Simulation summary

Calculations on NaBrF2 [R-3m] (at 15 GPa) with PBEsol+D3 (remark: doubtful: the gap is so narrow that the bands may be inverted) yield an average electron effective mass of 0.71 m_e.

With MACE-MPA-0 (machine-learned potential), we obtain for MgHgZn2Te2Se2 [P1] a volume of 29.3 Å^3/atom.

With hybrid DFT (HSE06), we obtain for LiAgSiSSe2 [P21] a calculated Eg of 2.91 eV.

Calculations on C6H9N3S2 [P21] (-2.4% biaxial strain in the (001) plane) with r2SCAN+D3(BJ)-ATM yield an E(ε) − E(0) of 0.739 meV atom⁻¹ and an average of the two in-plane principal stresses (tension taken as positive) of -0.384 GPa.

With DFT (PBEsol), we obtain for ScZrTaO6 [P42nm] an E_form of -3.31 eV/atom.

With hybrid DFT (HSE06), we obtain for ScInGa2Se6 [Imm2] (remark: doubtful: the gap is so narrow that the bands may be inverted) an average electron effective mass of 0.09 m_e.

Calculations on TlAgSe [P4/nmm] with BEEF-vdW yield a reciprocal of the direction-averaged inverse hole effective mass of 0.693 m_e, a G_Hill of 4.51 GPa, an isotropic Young's modulus in the Voigt–Reuss–Hill (VRH) scheme of 12.69 GPa, an elastic constant C11 of 40.57 GPa and an elastic constant C12 of 13.14 GPa.

Calculations on GaInAl2N4 [C2/m] (+1.5% uniaxial strain along [001]) with hybrid DFT (HSE06) yield a calculated Eg of 3.36 eV.

When LiNbO3 (trigonal, R3c) is measured, the bulk modulus is 117.38 GPa (single crystal, 298 K, Hill average of single-crystal constants, adiabatic, ultrasonic pulse). Calculations on LiNbO3 [C2/m] with DFT (PBEsol) yield a bulk modulus B0 of 82 GPa.

With DFT (PBEsol), we obtain for MoWIr6Ge8 [R3] a near-Fermi-level density of states (DOS, window half-width ≈ 0.4 eV) of 0.503 states/eV per atom.

Calculations on MoRu4Al3 [Fmmm] with SCAN+rVV10 yield a near-Fermi-level density of states (DOS, window half-width ≈ 0.4 eV) of 0.391 states/eV per atom.

Calculations on LiAuSe [Cmcm] with hybrid DFT (HSE06) yield a D_calc of 6.223 g/cm³, an average nearest-neighbor distance of 2.479 Å, a lattice parameter a of 4.774 Å, a unit-cell edge length b of 10.83 Å, a cell length c of 5.840 Å and an average of the 13 shortest interatomic distances from the Li site of 3.388 Å.